{"formula": "α-cristobalite SiO2(101) with 4.9 single silanols per nm²", "case": "band of the O-H stretch of OH bonded to Hf (the 2nd highest in wavenumber of 3 such; one mode per cell) at the reacting site before the step Hf-O-H* + HfCl4 → Hf-O-HfCl3* + HCl (earlier: HfCl4 binds at O-H and loses Cl as HCl, then H2O replaces the grafted group's Cl with OH, releasing HCl (three times)), 1.6 nm² cell", "xc": "rev-vdW-DF2", "remark": "such values missed their lab check in r2SCAN+rVV10", "harmonic wavenumber [cm-1]": 3728}
{"formula": "amorphous Al2O3 with 7.2 OH per nm²", "case": "reaction butanal → butanal* (bound by its C and its O), 1.11 nm² cell, gas at 10 Pa", "xc": "transition-state theory on optB88-vdW//r2SCAN+rVV10", "remark": "r2SCAN+rVV10 missed its lab check on sticking probabilities; includes a surface proton's move; one patch of a glass that a learned potential made; the slab has a lower form; with estimated vibrations", "log10 of the rate constant of the reaction from the adsorbed state in s⁻¹ (250 °C)": 6.9}
{"formula": "amorphous phase of In-Ga-Zn-O with 3:1:2 cation stoichiometry", "case": "In atom (bonded to 5 O at 2.07 to 2.21 Å), sample 1, generated by quenching, no defect introduced", "xc": "LAK on r2SCAN geometries", "remark": "such values missed their lab check, which had only other elements; a learned potential made the glass", "quadrupole coupling C_Q of ¹¹⁵In [MHz]": -136}
{"formula": "Si(110), with one H on each top Si atom", "case": "band of the Si-H stretch of SiH bonded to three Si (the lower in wavenumber of 2 such; one mode per cell) at the reacting site after the step Si-H* + SiMe3(NMe2) → Si-SiMe3* + HNMe2, 1.3 nm² cell", "xc": "rev-vdW-DF2", "remark": "the product may have lower forms", "mean length of the stretching bonds [Å]": 1.504}
{"formula": "hexagonal close-packed ruthenium metal", "case": "vanadium on a lattice site", "xc": "RPBE", "remark": "the same calculation in PBEsol missed its lab check", "relaxation volume [Å³]": -0.4, "slope of the formation energy with tensile biaxial strain in the (001) plane [meV/%]": 16, "slope of the formation energy with tensile strain under uniaxial stress along [100] [meV/%]": 6}
{"formula": "free-standing brookite TiO2(100) slab with 6 cation layers", "case": "hkl in the 9.2 × 5.4 × 5.1 Å cell setting, 1 HF/28 Å² adsorbed on each face", "xc": "HSE06 on r2SCAN+rVV10 geometries", "remark": "not checked against measurements; sensitive to the arrangement of H", "magnitude of the difference between its faces' vacuum levels [eV]": 0.00, "change in ionisation energy from the bare film (from the bulk band edge, mean of both faces) [eV]": 0.21}
{"formula": "the reaction CH3CHCHC* → CH2CHCHC* + H* on Rh(111)", "xc": "optB88-vdW//rev-vdW-DF2", "remark": "not checked against measurements", "reaction energy (each species adsorbed separately) [eV]": -0.25}
{"formula": "gas-phase reaction between MoO2I2 and HCl yielding the addition product MoO(OH)ClI2", "xc": "CCSD(T)//ωB97X-D3(BJ)", "remark": "not checked against measurements", "reaction enthalpy at 298 K [kJ/mol]": 17.9}
{"formula": "gas-phase dissociation MoCl5(NMe3) → MoCl4(NMe3) + Cl", "xc": "ωB97M-V//ωB97X-D3(BJ)", "remark": "not checked against measurements", "bond dissociation energy at 0 K [eV]": 1.37}
{"formula": "aqueous [Co(NH3)5(OH)]²⁺", "case": "octahedral, singlet", "xc": "ωB97M-V/SMD//B3LYP-D4 with no outer waters", "lowest Wiberg bond order from Co to ammonia": 0.35, "highest Wiberg bond order from Co to ammonia": 0.39, "Wiberg bond order from Co to hydroxide": 0.47}
{"formula": "gaseous SiF4(NHMe2)", "case": "name: (dimethylamine)tetrafluorosilicon", "xc": "ωB97X-D3(BJ)", "Hirshfeld charge on the Si atom [e]": 0.54, "least positive Hirshfeld charge on one F atom [e]": -0.24, "most positive Hirshfeld charge on one F atom [e]": -0.20, "Hirshfeld charge on the dimethylamine ligand [e]": 0.31}
{"formula": "Ti", "sg": "P63/mmc", "case": "Mn migration by the interstitial mechanism", "xc": "r2SCAN meta-GGA", "remark": "this method missed its lab check", "energy of the highest saddle above the substitutional guest [eV]": 1.82}
{"formula": "*NH3 + *I → *NH2 + *HI on the mixed N/Ti-terminated TiN(100) surface", "xc": "RPBE//rev-vdW-DF2", "remark": "a lower minimum lies just before the saddle", "activation barrier from the separately adsorbed reactants [eV]": 2.04}
{"formula": "diamond(100)-(2×1), with one H on each dimer atom", "case": "surface C atom (bonded to 4 C; 0.8 Å below the surface's top heavy atom; one of 16 alike)", "xc": "r2SCAN ΔSCF on r2SCAN+rVV10 geometries", "core-level C 1s binding energy (from the vacuum level, calibrated to one measured line) [eV]": 288.33, "core-level C 1s binding-energy shift (relative to the substrate's own line) [eV]": 0.02, "initial-state part of the C 1s shift (relative to the substrate's own line) [eV]": -0.05, "final-state (screening) part of the C 1s shift (relative to the substrate's own line) [eV]": 0.07}
{"formula": "the gas-phase dissociative electron attachment e⁻ + SiMe2Et → SiMe2⁻ + C2H5", "xc": "PBE0-D3(BJ)//ωB97X-D3(BJ)", "remark": "not checked against measurements", "thermochemical threshold energy at 0 K [eV]": 2.08}
{"formula": "V adatom on a free-standing 1H-MoS2 monolayer with a nearest-neighbour S divacancy in the top layer", "xc": "r2SCAN+rVV10", "remark": "this method missed its lab check", "binding energy (at its deepest site, against the free atom, positive if bound) [eV]": 4.26, "energy relative to the free atom (at the transition state for passing through) [eV]": -1.68, "energy relative to bulk V (at its deepest site) [eV]": 0.65, "energy relative to bulk V (at the transition state for passing through) [eV]": 3.24, "energy relative to an adatom on the pristine sheet (at its deepest site) [eV]": -1.83, "energy relative to an adatom on the pristine sheet (at the transition state for passing through) [eV]": 0.76}
{"formula": "H-terminated Si0.5Ge0.5(100)-(2×1) (one H per dimer atom)", "case": "reaction SiH4 → SiH3* + H* (opening one of the surface's Si-Ge bonds), supercell area 1.22 nm², p_gas = 10 Pa", "xc": "transition-state theory on optB88-vdW//r2SCAN+rVV10", "remark": "r2SCAN+rVV10 missed its lab check on sticking probabilities; one random arrangement of the alloy; with estimated vibrations", "log10 of the net rate per site in s⁻¹, ignoring competing reactions (150 °C)": -17.6, "log10 of the net rate per site in s⁻¹, ignoring competing reactions (250 °C)": -13.7, "log10 of the net rate per site in s⁻¹, ignoring competing reactions (350 °C)": -11.0, "log10 of the net rate per site in s⁻¹, ignoring competing reactions (450 °C)": -9.4}
{"formula": "free-standing rock-salt (Fm-3m) MgO(100) slab with 8 cation layers", "case": "2×2 cell, with 2 × (O replaced by 2 F) on each face per 35 Å² cell", "xc": "r2SCAN+rVV10", "remark": "not checked against measurements", "mean cation Bader charge in cation layer 1 (counted from the surface, mean of both faces) [e]": 1.67, "mean cation Bader charge in cation layer 2 (counted from the surface, mean of both faces) [e]": 1.68, "mean cation Bader charge in cation layer 3 (counted from the surface, mean of both faces) [e]": 1.67, "mean cation Bader charge in cation layer 4 (counted from the surface, mean of both faces) [e]": 1.67}
{"formula": "amorphous In-Ga-Zn oxide (In:Ga:Zn = 4:1:1)", "case": "O atom (bonded to 2 In, 1 Ga and 1 Zn; 3.74 Å from the defect) at interstitial H (charge +1; as a hydroxyl; nearest metals In at 2.6 Å, Zn at 2.6 Å, In at 2.7 Å, In at 2.8 Å and Ga at 3.2 Å)", "xc": "r2SCAN meta-GGA", "remark": "such values missed their lab check; a learned potential made the glass", "quadrupole coupling C_Q of ¹⁷O [MHz]": 1.97, "field-gradient asymmetry η": 0.33}
{"formula": "MoSi2", "sg": "I4/mmm", "case": "free-standing 1.26 nm diameter [110] nanowire, 42 atoms per repeat, as Mo14Si28", "xc": "r2SCAN meta-GGA", "remark": "magnetic here, unlike the bulk, perhaps spuriously; functionals differ widely on its moments; its moments gain little, and may vanish with more k-points", "density of states at the Fermi level [states/(eV atom)]": 0.286}
{"formula": "SiH2SiH2 on Mo(111)", "xc": "optB88-vdW//rev-vdW-DF2", "remark": "the same calculation in rev-vdW-DF2 missed its lab check", "formation energy (against SiH4(g) and H2(g)) [eV]": -2.95}
{"formula": "GaN (P63mc) with Zn on 2.78% of the Ga sites (1.2×10²¹ cm⁻³)", "case": "periodic array of neutral dopants, at the undoped r2SCAN lattice, no spin-orbit coupling", "xc": "TASK on r2SCAN geometries", "remark": "not checked against measurements; one dopant per cell can't show mixed charge states", "number of free holes per dopant": 1}
{"formula": "gaseous WCl5(OH2)⁻", "case": "triplet, anion of: aquapentachlorotungsten", "xc": "ωB97X-D3(BJ)", "highest Hirshfeld spin population on one Cl atom": 0.12, "Hirshfeld spin population on the aqua ligand": 0.02}
{"formula": "bcc Mo(110) / 7.1 C atoms per nm² / bcc W(110) junction", "case": "layers bottom-up, max. strain 0.3%, close-packed directions parallel", "xc": "r2SCAN meta-GGA", "remark": "an idealized interface; a lower structure may exist", "mean Bader charge of the interlayer's C atoms [e]": -1.51, "shortest C-Mo distance [Å]": 2.04, "shortest C-W distance [Å]": 3.57}